First-principles data

crystal, symmetry, system, method, result, experiment
Zr2Ti2Si3Ge, Pm, -, LDA, density of electronic states g(E) within roughly 0.2 eV on either side of the Fermi level 0.326 states/eV per atom, -
Sc₂GaN₃, "P-3m1, No. 164", -2.4% [11-20] uniaxial strain, PBEsol, computed band gap 0.65 eV, -
Cd₄Zn₂Se₃Te₃, "Cm, No. 8", -2.4% [010] uniaxial strain, PET-OMAD-S+D3(BJ) (machine-learned potential), V/N 27.8 Å^3/atom, -
TaNb2N3, P-3m1, at 10 GPa, r2SCAN, density of electronic states g(E) within roughly 0.2 eV on either side of the Fermi level 0.418 states/eV per atom, -
BaSrTi2O6, P4/mmm, -1.5% uniaxial strain along [001], PBE, cell parameter a 3.998 Å; c 7.841 Å; density ρ 5.522 g/cm^3; ⟨dNN⟩ 2.136 Å; min. Ba–1NN distance 2.827 Å; distance from barium to the furthest atom in its first coordination sphere 2.841 Å, -
rutile-type zirconium dioxide, -, "biaxial ε∥ = +2.4%, (100) plane", PBE, c 3.345 Å; density ρ 5.125 g/cm^3; ⟨dNN⟩ 2.122 Å; min. O–1NN distance 2.122 Å; distance from oxygen to the furthest atom in its first coordination sphere 2.140 Å; strain perpendicular to the (100) plane -3.016 %, "unstrained ZrO2 (baddeleyite, P21/c): density = 5.89 g/cm³ (specific gravity)"
A15 V₃Pt, -, -, SevenNet-l3i5 (machine-learned potential), formation energy from the elements -0.43 eV atom⁻¹, -
WCoGe₂Si₂, "P4/mmm, No. 123", -, PBEsol, elastic stiffness constant C33 351.1 GPa; elastic stiffness constant C44 81.64 GPa; Poisson's ratio (Voigt–Reuss–Hill average) 0.268; longitudinal wave velocity of the polycrystalline aggregate 5.938 km/s; polycrystalline transverse sound velocity 3.342 km/s; θD from the mean sound velocity 465.7 K, -